With r²SCAN, we obtain for Pt on V's site in V2AlC (P63/mmc) a magnetic moment of Pt of 0 μB, a relaxation volume of 4.3 Å³, a shortest Pt-C distance of 2.29 Å, a shortest Pt-Al distance of 2.50 Å and a shortest Pt-V distance of 2.91 Å.